hydrogen-free silicon oxycarbide glass with 9 atomic percent carbon (simulated as Si42C10O64), reaction Si-C + H2O → Si-OH + H-C of one molecule with one Si-C bond, at one 1.98 Å bond picked for a low product, with the attacked Si bonded to 3 O and 1 C, and the leaving C to 4 Si at angles of 108°, 108° and 120° to the bond, before the molecule comes
functional: r²SCAN+rVV10
remark: the glass is a bond-switching model
Bader charge of the attacked Si: 3.09 e
Bader charge of the leaving C: -2.77 e

Ni3Pb2S2 in R-3m, structure optimized with r2SCAN
functional: LAK + Boltzmann transport with a constant relaxation time
remark: the same calculation in r2SCAN missed its lab check on Hall coefficients for a constant mean free path
ordinary weak-field Hall coefficient at 295 K (negative if electron-like) (field along a): -14.9 ×10⁻¹⁰ m³/C
ordinary weak-field Hall coefficient at 295 K (negative if electron-like) (field along c): -26.1 ×10⁻¹⁰ m³/C
ordinary weak-field Hall coefficient at 295 K (negative if electron-like) (averaged over directions): -18.7 ×10⁻¹⁰ m³/C